Simulation summary

Task: estimate the rev-vdW-DF2 result for NiAs-type SnIr (P6₃/mmc).
Answer: density of states within about 0.4 eV of the Fermi level 0.559 states/eV per atom

Q: What does DFT-PBEsol give for neutral V_{Te} (site 1 of 2) in ordered AgSn₀.₅Ge₀.₅Te₂ (Fmm2) (simulation box of 32 atoms)?
A: The density of states within about 0.4 eV of the Fermi level is 0.218 states/eV per atom.

Q: What does rev-vdW-DF2 give for Cu_{Au} in Au₂Nb₃ (I4/mmm) (1 in every 10 substituted)?
A: The density of states within about 0.4 eV of the Fermi level is 0.662 states/eV per atom.

Task: estimate the DFT-PBEsol result for SnZnMnSe₄ (Imma).
Answer: density of states within about 0.4 eV of the Fermi level 0.424 states/eV per atom, spin polarisation near the Fermi level 19.74 % and largest spin moment on one atom 3.450 μB

Task: estimate the DFT (r2SCAN) result for Heusler AlRh₂Mn.
Answer: density of states within about 0.4 eV of the Fermi level 0.563 states/eV per atom, spin polarisation near the Fermi level 57.84 % and largest spin moment on one atom 3.834 μB

Q: What does hybrid DFT (HSE06) give for Li substituting for Mg (site 4 of 4) in Ba3SrMg8 (R3m) (1 in 32)?
A: The density of states within about 0.4 eV of the Fermi level is 0.763 states/eV per atom.

Task: estimate the DFT (LDA) result for neutral Ni_{Si} (site 2 of 2) in NiZr₂Si₃ (Fmmm) (simulation box of 24 atoms).
Answer: density of states within about 0.4 eV of the Fermi level 0.447 states/eV per atom

Q: What does DFT-PBEsol give for Al_{Pd} in C11b PdTi₂ (1 in every 9 substituted)?
A: The density of states within about 0.4 eV of the Fermi level is 0.812 states/eV per atom.

Q: What does DFT (r2SCAN) give for Hg substituting for Zn in Ca5Zn2Al (Fmmm) (1 in 8)?
A: The density of states within about 0.4 eV of the Fermi level is 0.747 states/eV per atom.

Task: estimate the WC result for neutral V_{Ca} (14-fold site) in In₂Au₃PdCa₂ (P3m1) (simulation box of 32 atoms).
Answer: density of states within about 0.4 eV of the Fermi level 0.435 states/eV per atom

Task: estimate the optB88-vdW result for Ga₃Ba₂Si (P6̄m2).
Answer: density of states within about 0.4 eV of the Fermi level 0.568 states/eV per atom

Task: estimate the LDA (VWN) result for Ce_{Zr} in B1 ZrN (1 in every 16 substituted).
Answer: density of states within about 0.4 eV of the Fermi level 0.378 states/eV per atom

Task: estimate the hybrid DFT (HSE06) result for neutral V_{Al} (next to 6 Al, 3 Nb and 3 Zr) in Al₂NbZr₃C₂ (P3m1) (simulation box of 32 atoms).
Answer: density of states within about 0.4 eV of the Fermi level 0.355 states/eV per atom

Q: What does hybrid DFT (HSE06) give for Co_{Ni} in NiTiP (Pnma) (1 in every 8 substituted)?
A: The density of states within about 0.4 eV of the Fermi level is 0.414 states/eV per atom.

Q: What does DFT-PBEsol give for a neutral Al-on-Fe antisite in Fe2AlGe (Pm-3m) (32-atom cell)?
A: The density of states within about 0.4 eV of the Fermi level is 0.808 states/eV per atom.

Q: What does DFT-PBEsol give for neutral V_{Sb} (site 2 of 2) in ordered Ca₄Sb₂.₅P₀.₅ (I4̄) (simulation box of 28 atoms)?
A: The density of states within about 0.4 eV of the Fermi level is 0.350 states/eV per atom.

Q: What does HSE12s give for Ir₇Fe (Fm3̄m)?
A: The density of states within about 0.4 eV of the Fermi level is 0.561 states/eV per atom and the largest spin moment on one atom is 3.941 μB.

Q: What does DFT-PBEsol give for Ru2Ni3CuAl6 (P4mm)?
A: The density of states within about 0.4 eV of the Fermi level is 0.428 states/eV per atom.

Task: estimate the DFT (r2SCAN) result for Pb_{Zr} in GaZr₂N (P6₃/mmc) (1 in every 16 substituted).
Answer: density of states within about 0.4 eV of the Fermi level 0.382 states/eV per atom

Q: What does DFT-PBEsol give for a neutral Al-on-Ti antisite in Ti2AlC (R-3m) (28-atom cell)?
A: The density of states within about 0.4 eV of the Fermi level is 0.448 states/eV per atom.

Q: What does DFT (r2SCAN) give for neutral Sn_{Pt} (site 2 of 5) in Sn₃Pt₁₂Ti (P4/mmm) (simulation box of 32 atoms)?
A: The density of states within about 0.4 eV of the Fermi level is 0.486 states/eV per atom.

Task: estimate the hybrid DFT (HSE06) result for neutral V_{Nb} in Al₄Ni₂Ru₃Nb (Amm2) (simulation box of 40 atoms).
Answer: density of states within about 0.4 eV of the Fermi level 0.216 states/eV per atom

Q: What does HISS give for Sb_{Ge} (site 1 of 5) in Mo₃VGe₅Si₃ (Pm) (1 in every 10 substituted)?
A: The density of states within about 0.4 eV of the Fermi level is 0.152 states/eV per atom.

Q: What does MS-B86bl give for Cd_{Au} in AuSrSi (P6̄m2) (1 in every 8 substituted)?
A: The density of states within about 0.4 eV of the Fermi level is 0.475 states/eV per atom.